Simulation summary

| Formula | Theory | Remark | Adsorption energy referenced to the isolated gas-phase atom (negative if bound) [eV] |
|---|---|---|---|
| a single Ru adatom on Ru(0001) with Au in a quarter of its top layer | PBEsol | the same calculation in r2SCAN+rVV10 missed its lab check on metal adatoms; the added element's arrangement is assumed | -6.415 |
| lone Mo atom adsorbed on Cl-covered Si(100)-2×1 (two Cl per dimer, one on each Si atom) | rev-vdW-DF2 | the same calculation in r2SCAN+rVV10 missed its lab check on metal adatoms; the adatom is metastable, as it's lower once it enters or rearranges the surface; it lies within the top layers, so is no ordinary adatom | -3.750 |
| single Cu adatom on Cu(111) with 25% of the surface-layer atoms replaced by Co | r²SCAN+rVV10 | this method missed its lab check on metal adatoms; the added element's arrangement is assumed | -3.274 |
| a single Ag adatom on Al(111) | r²SCAN+rVV10 | this method missed its lab check on metal adatoms | -2.394 |
| molybdenum adatom on tantalum (110) | PBEsol | the same calculation in r2SCAN+rVV10 missed its lab check on metal adatoms | -5.882 |
| Nb monomer on bare TiN(100) | r²SCAN+rVV10 | this method missed its lab check on metal adatoms; the program warned about an electronic state | -3.241 |
| single Ir adatom on Ir(111) with 25% of the surface-layer atoms replaced by Ta | PBEsol | the same calculation in r2SCAN+rVV10 missed its lab check on metal adatoms; the added element's arrangement is assumed | -6.722 |
| a single Cu adatom on Mo(110) with Ir in a quarter of its top layer | r²SCAN+rVV10 | this method missed its lab check on metal adatoms; the added element's arrangement is assumed | -3.816 |
| a single Cu adatom on Co(10-10) | r²SCAN+rVV10 | this method missed its lab check on metal adatoms | -3.657 |
| single W adatom on a pseudomorphic Au monolayer on W(110) | PBEsol | the same calculation in r2SCAN+rVV10 missed its lab check on metal adatoms; the adatom is metastable, as it's lower once it enters or rearranges the surface; functionals disagree on its spin; the added element's arrangement is assumed | -4.057 |
| a single Co adatom on Ag(111) | RPBE | the same calculation in r2SCAN+rVV10 missed its lab check on metal adatoms | -1.874 |
| single Rh adatom on Rh(111) with 25% of the surface-layer atoms replaced by Au | r²SCAN+rVV10 | this method missed its lab check on metal adatoms; functionals disagree on its spin; the slab's magnetism may be an artefact; the added element's arrangement is assumed | -4.132 |
| Cl_1 on monolayer WSe2 | PBEsol | not checked against measurements | -1.161 |
| silver adatom on palladium (111) | r²SCAN+rVV10 | this method missed its lab check on metal adatoms; the slab's magnetism may be an artefact | -2.821 |
| one Si adatom on pristine θ-TaN(0001) with Ta termination | rev-vdW-DF2 | not checked against measurements | -5.420 |